First-principles data

crystal & system & functional & remark & result \\
\hline
amorphous In-Ga-Zn oxide (In:Ga:Zn = 1:3:2) & O atom (neighbours Ga at 1.87 Å (which has 4 O), Zn at 1.95 Å (4 O), In at 2.15 Å (6 O), In at 2.24 Å (6 O)), defect-free, quenched sample 2, 1 eV broadening, energy scale calibrated to ZnO's measured peak & r2SCAN with a full core hole & not checked against measurements; a learned potential made the glass & O K-edge XAS peak cross-section (1st of 2 peaks) 1.12 Mb; O K-edge XAS intensity at the top of peak 2 of 2 (as a cross section) 0.86 Mb \\
amorphous In-Ga-Zn oxide (In:Ga:Zn = 1:3:6) & O atom (neighbours Ga at 1.80 Å (which has 4 O), Zn at 1.90 Å (4 O), Zn at 2.13 Å (5 O)), defect-free, quenched sample 2, 1 eV broadening, energy scale calibrated to ZnO's measured peak & LAK with a full core hole on r2SCAN geometries & not checked against measurements; a learned potential made the glass & O K-edge XAS peak cross-section (1st of 3 peaks) 0.89 Mb; O K-edge XAS intensity at the top of peak 2 of 3 (as a cross section) 0.87 Mb; σ_abs at the 3rd of 3 O K-edge peaks 0.33 Mb \\
amorphous In-Ga-Zn oxide (In:Ga:Zn = 3:1:2) & O atom (neighbours Zn at 1.96 Å (which has 4 O), In at 2.07 Å (5 O), In at 2.34 Å (6 O)), defect-free, quenched sample 3, 1 eV broadening, energy scale calibrated to ZnO's measured peak & r2SCAN with half a core hole & not checked against measurements; a learned potential made the glass & O K-edge XAS peak cross-section (1st of 3 peaks) 0.78 Mb; O K-edge XAS intensity at the top of peak 2 of 3 (as a cross section) 1.11 Mb; σ_abs at the 3rd of 3 O K-edge peaks 0.50 Mb \\
amorphous mixed oxide of indium, gallium and zinc in the atomic proportions 2:1:1 & O atom (neighbours Ga at 1.86 Å (which has 4 O), Ga at 1.87 Å (4 O), In at 2.12 Å (6 O)), non-defective cell, melt-quench realization 2, spectrum broadened by 1 eV, photon energies calibrated using the experimental ZnO peak & r2SCAN with half a core hole & not checked against measurements; a learned potential made the glass & O K-edge XAS peak cross-section (1st of 2 peaks) 1.31 Mb; O K-edge XAS intensity at the top of peak 2 of 2 (as a cross section) 0.50 Mb \\